Calculated properties

We ran DFT-PBEsol on Au2Al2SSe3 (C2) and found that its electron effective mass is 0.28 electron masses.

When Mg2CdZn3O6 (P3m1) (+1.6% biaxial strain in the (10-10) plane) is calculated with DD-r2SCANH, the theoretical smallest direct gap is 3.777 eV.

When BiScO2I2 (P4mm, no. 99) is calculated with DFT (LDA), the theoretical band gap is 1.89 eV.

We ran SOGGA on ordered Hf0.5Ti0.5N (I4_1/amd, no. 141) and found that its volume is 10.4 Å³ per atom.

When K2HSeI (P21/m) is calculated with DFT (LDA), the volume is 29.2 Å³ per atom.

When Al2PtNi (P4/mmm, no. 123) is calculated with MACE-MPA-0 (machine-learned potential), the lowest optical phonon at the zone centre (negative if imaginary) is 79.10 cm⁻¹.

We ran DFT (LDA) on CuNa2PS4 (I-4, no. 82) and found that its volume is 19.6 Å³ per atom.

When lithium niobate-type TiMgO3 is calculated with mTASK (remark: doubtful), the electron effective mass is 1.91 electron masses.

When Sr6S5Se (C2/m, no. 12) (biaxial ε_∥ = +0.75%, (001) plane) is calculated with r2SCAN+D3(BJ)-ATM, the volume is 28.0 Å³ per atom.

When ZnRuBa2O6 (Fm-3m, no. 225) (-2% uniaxial deformation along [111]) is calculated with DFT-PBEsol (remark: not the ground state), the density of states within about 0.2 eV of the Fermi level is 0.518 states/eV per atom, the spin polarisation near the Fermi level is 85.56 %, the largest spin moment on one atom is 1.018 μB, the energy relative to the unstrained cell is 3.293 meV/atom and the uniaxial stress, positive in tension is -4.128 GPa.

When SnNi6Hf (P-6m2, no. 187) is calculated with DFT-PBEsol, the bulk modulus is 196 GPa.

We ran DFT-HSE06 on L12 InAg3 (applied [110]–[001] shear of +1.8%) and found that its lowest optical phonon at the zone centre (negative if imaginary) is 90.42 cm⁻¹.

When L12 Ni3V is calculated with SevenNet-l3i5 (machine-learned potential), the bulk modulus is 219 GPa.

When Hf2S3Te (P3m1) is calculated with rVV10, the volume is 24.7 Å³ per atom.

When Ir6TiHfSc4 (C2/m, no. 12) (biaxial ε_∥ = -0.5%, (100) plane) is calculated with r2SCAN+SOC, the density of states within about 0.4 eV of the Fermi level is 0.457 states/eV per atom.

When CuPO4 (I-4, no. 82) is calculated with DFT-PBEsol, the theoretical smallest direct gap is 0.748 eV.

We ran r2SCAN+D3(BJ) on O (P4_2/mnm, no. 136) (pressure: 4.5 GPa) (remark: doubtful: two programs disagree under rVV10) and found that its lowest optical phonon at the zone centre (negative if imaginary) is 37.43 cm⁻¹.

When GaPt2Mg (P4/mmm, no. 123) is calculated with PET-MAD-S 1.6 (machine-learned potential) (remark: without LO-TO splitting), the highest zone-center phonon is 301 cm⁻¹.

When YAsS2 (Cm, no. 8) is calculated with DFT-PBEsol, the hole mass (harmonic mean over directions) is 1.007 m_e, the shear modulus (Hill average) is 15.49 GPa, the Young's modulus (Hill average) is 40.54 GPa, the Poisson's ratio (Hill average) is 0.309 and the longitudinal speed of sound in a polycrystal is 3.928 km/s.

We ran RPA@r2SCAN on VRuGe (P-6m2) and found that its formation energy is -0.25 eV per atom.

When K2OsZnC6N6 (Fm-3m) is calculated with DFT-r2SCAN, the median energy of the optical transitions is 8.099 eV.

We ran DFT-PBEsol on TiNi6P4 (P-6m2) and found that its formation energy is -0.69 eV per atom.

We ran DFT (LDA) on TiBa2S2Te2 (I4/mmm, no. 139) (with the lattice vectors of Ba2ZrS2Te2) and found that its density of states within about 0.2 eV of the Fermi level is 0.299 states/eV per atom.

When PtRh2Ru (I-4m2, no. 119) is calculated with DFT-HSE06 (remark: doubtful: it includes the strain energy of another functional's geometry), the formation energy is 0.02 eV per atom.

We ran DFT-r2SCAN on HfTlKF6 (P312, no. 149) and found that its lowest optical phonon at the zone centre (negative if imaginary) is -37.05 cm⁻¹, its mean electronic relative permittivity is 2.179, its long-wavelength refractive index (mean over directions) is 1.476 and its birefringence (extraordinary less ordinary index) is -0.080.

When Ga4AlSb3As2 (Imm2) is calculated with DFT-PBEsol, the volume is 26.2 Å³ per atom.

We ran DFT (LDA) on Ca2NaAsO (P4/mmm, no. 123) and found that its elastic constant C33 is 150.9 GPa, its elastic constant C44 is 45.89 GPa, its Poisson's ratio (Hill average) is 0.190, its longitudinal speed of sound in a polycrystal is 6.388 km/s, its transverse speed of sound in a polycrystal is 3.953 km/s and its elastic Debye temperature is 491.4 K.

We ran DFT-PBEsol on Cu5Pd3 (Cmmm, no. 65) and found that its lowest optical phonon at the zone centre (negative if imaginary) is 77.43 cm⁻¹.

We ran DFT (LDA) on Y2Ag2ZnHgGa4 (C222) and found that its density of states within about 0.2 eV of the Fermi level is 0.328 states/eV per atom.

When InTlThF6 (P-6, no. 174) (biaxially strained by +3% in the (0001) plane, cell otherwise fixed) is calculated with DFT-PBEsol (remark: without LO-TO splitting), the highest zone-center phonon is 425 cm⁻¹.

When PbZnF6 (R-3, no. 148) is calculated with DFT-PBEsol, the volume is 11.5 Å³ per atom.

We ran HSEsol on AuPd4 (Immm, no. 71) and found that its density of states within about 0.2 eV of the Fermi level is 0.944 states/eV per atom.